formula	system	theory	remark	thermodynamically stable charge state for EF at the Si0.75Ge0.25 valence band maximum [e]	stable charge state at the CBM of Si0.75Ge0.25 [e]
a Si vacancy near the interface of pseudomorphic Si0.75Ge0.25 on Si(001)	2.1 Å into the Si0.75Ge0.25 from interface 1, at a site bonded to 4 Si	HISS	one site in one model; shallow levels aren't counted; a nearby site is lower; a lower state of another sort isn't counted	1	-2
Si dangling bond (backed by one Ge, one O and one Si) with added O near the interface of HfO2/SiO2 on Si0.75Ge0.25(001) strained to Si	0.6 Å below interface 1 on the Si0.75Ge0.25 side, top SiO2/Si0.75Ge0.25(001) interface	HSE06	one site in one model; shallow levels aren't counted; a lower structure may be missing; the passivant also bonds to other atoms; the defect moves or rebonds away from this site	1	-1
SiO2/Si0.75Ge0.25(110) strained to Si	Si dangling bond (backed by three Si, a centre of the Pb family) near the interface, z = 1.0 Å into Si0.75Ge0.25, with z = 0 at interface 1	HISS	one site in one model; shallow levels aren't counted	0.00	-1